First-principles data

amorphous InGaZnO4 of low density (5.53 g/cm³), O atom (bonded to 1 In, 1 Ga and 2 Zn; 2.68 Å from the defect) at interstitial H (charge -1; as H on metal; nearest metals Zn at 1.6 Å, In at 2.0 Å, Zn at 3.2 Å, Zn at 3.3 Å and In at 3.7 Å) by r2SCAN meta-GGA (remark: such values missed their lab check; a learned potential made the glass; usually not the lowest form at this charge; the sign means little, as η is near 1) -> quadrupole coupling C_Q of ¹⁷O -2.82 MHz, field-gradient asymmetry η 0.97